First-principles data

Zn2HgSe2Te [Cm] (+2.25% shear strain between [100] and [010]) was studied in r²SCAN, where its min. optical phonon freq. at Γ (imag. as negative) equals 21.34 cm^-1.
Within HSE06, Y3Rh2Ag [P4/mmm] (-1.5% biaxial strain in the (001) plane) is found to have a min. optical phonon freq. at Γ (imag. as negative) of 62.40 cm^-1.
Within rev-vdW-DF2, SnBiO2Br [I4mm] is found to have a min. optical phonon freq. at Γ (imag. as negative) of 77.59 cm^-1, a directionally averaged lattice thermal conductivity κL at 300 K of 4.571 W m-1 K-1, a phonon thermal conductivity perpendicular to the c-axis at 300 K of 6.325 W m-1 K-1, a κL along the c axis at 300 K of 1.062 W m-1 K-1 and a directionally averaged lattice thermal conductivity at 300 K without isotope scattering of 4.594 W m-1 K-1.
SrCdCu4O6 [Pmm2] (+3.6% biaxial strain in the (001) plane, other dimensions held) was studied in PBEsol, where its min. optical phonon freq. at Γ (imag. as negative) equals 51.42 cm^-1.
Within PBEsol, TiIn3 [No. 139] is found to have a min. optical phonon freq. at Γ (imag. as negative) of 82.74 cm^-1.
ScTiIr2 [No. 65] was studied in PBEsol, where its min. optical phonon freq. at Γ (imag. as negative) equals 47.34 cm^-1, its EPC constant λ equals 0.573 and its electronic mean free path at T = 300 K equals 7.626 nm.
monoclinic BaBiO3 [No. 12] was studied in SevenNet-0 (machine-learned potential), where its min. optical phonon freq. at Γ (imag. as negative) equals 42.63 cm^-1.
Within r²SCAN, ε-Mn4N (+1% uniaxial strain along [001]) is found to have a min. optical phonon freq. at Γ (imag. as negative) of 188.2 cm^-1.